rutile nickel(II) fluoride, substitutional In impurity at the Ni site, site fraction 1/8 / DFT-HSE06 (remark: doubtful: the moment doesn't fit the electron count, so bands are partly filled on this k-mesh) / calculated widest gap near the Fermi level 4.627 eV / calculated gap between filled and empty levels 0.000 eV / net spin moment of the cell 1.25 μB / largest spin moment on one atom 1.794 μB; vs experiment: undoped NiF2 (P42/mnm): band gap = 9.0 eV
alpha-strontium cyanamide, substitutional Se impurity at the N site (site 1 of 2), site fraction 1/16 / DFT-HSE06 / calculated widest gap near the Fermi level 2.184 eV / calculated gap between filled and empty levels 2.184 eV / net spin moment of the cell 1 μB / largest spin moment on one atom 0.138 μB
CaWO4 [I41/a], Mg substituting for Ca, 10% Mg / DD-RSH-CAM / calculated widest gap near the Fermi level 7.469 eV / calculated gap between filled and empty levels 7.469 eV
orthorhombic germanium difluoride (GeF2) [No. 19], substitutional Sn impurity at the Ge site, 12.5% Sn doping / DSH / calculated widest gap near the Fermi level 6.528 eV / calculated gap between filled and empty levels 6.528 eV
Sr2CaO3 [Fddd], Na substituting for Ca, 1 in 4 / DFT-r2SCAN / calculated widest gap near the Fermi level 4.088 eV / calculated gap between filled and empty levels 0.000 eV
monoclinic FeSeS [No. 14], neutral Fe-site vacancy, supercell of 24 atoms / SCAN / calculated widest gap near the Fermi level 0.781 eV / calculated gap between filled and empty levels 0.131 eV
monoclinic CsBC2F8 [No. 11], substitutional Cl impurity at the F site (site 2 of 5), site fraction 1/16 / DFT-HSE06 / calculated widest gap near the Fermi level 7.855 eV / calculated gap between filled and empty levels 7.855 eV
tetragonal Cu2BiInSe4 [No. 121], neutral Se-on-Bi antisite, supercell of 32 atoms / AK13 / calculated widest gap near the Fermi level 0.768 eV / calculated gap between filled and empty levels 0.000 eV
rhombohedral Sc2InGaO6 [No. 146], neutral Sc-site vacancy (site 2 of 2), supercell of 40 atoms / DFT-PBEsol / calculated widest gap near the Fermi level 3.071 eV / calculated gap between filled and empty levels 0.000 eV
monoclinic Pb3SnS3Se [No. 8], neutral Pb-on-Sn antisite (next to 6 S), supercell of 48 atoms / HISS / calculated widest gap near the Fermi level 0.478 eV / calculated gap between filled and empty levels 0.478 eV
orthorhombic Ba2Ti13O22 [No. 64], substitutional S impurity at the O site (site 5 of 7), site fraction 1/44 / DFT-HSE06 (remark: doubtful: the cell isn't fully relaxed) / calculated widest gap near the Fermi level 0.436 eV / calculated gap between filled and empty levels 0.436 eV
tetragonal lithium aluminum oxide (LiAlO2) [No. 141], substitutional Hg impurity at the Al site, site fraction 1/10 / DD-RSH-CAM / calculated widest gap near the Fermi level 4.400 eV / calculated gap between filled and empty levels 3.136 eV / net spin moment of the cell 1 μB / largest spin moment on one atom 0.260 μB